DFT results

When HfTi$_2$C$_2$N [P$\bar{3}$m1] is calculated with DFT (PBEsol), the E$_{form}$ is -1.26 eV per atom.
We ran DFT-LDA on WCu [P4/nmm] and found that its E$_{form}$ is 0.36 eV per atom.